Simulation summary

| crystal | symmetry | functional | result |
|---|---|---|---|
| C$_5$N$_4$ | No. 161 | rev-vdW-DF2 | mean atomic volume 14.0 Å3/atom |
| Na$_2$LiCu$_3$C$_6$ | No. 155 | r2SCAN | calculated E$_g$^dir 1.766 eV |